Computed values

Crystal & Method & Remark & Result \\
\hline
In2O3(110) with a TbHg(110) overlayer & r2SCAN+rVV10 & this method failed a lab check: work of separation & work of separation 3.24 J/m2 \\
ZnSe(100) on a CaCN2(01-12) substrate & r2SCAN+rVV10 with HSE06 band edges & - & E_v(ZnSe) - E_v(CaCN2) 1.22 eV; E_c(ZnSe) - E_c(CaCN2) -1.29 eV \\
Rb2O(110) on a CsPbF3(110) substrate & r2SCAN+rVV10 with HSE06 band edges & - & E_v(Rb2O) - E_v(CsPbF3) 1.27 eV; E_c(Rb2O) - E_c(CsPbF3) 1.26 eV \\
monolayer GeS on Au(111) & r2SCAN+rVV10 with HSE06 band edges & this method failed a lab check: a barrier's change between two contacts, against spectra & n-SBH 1.29 eV; p-SBH 1.11 eV \\